First-principles data

We ran HSE06 on HfTaGaC [P-3m1] and found that its calculated energy gap is 0.0 eV.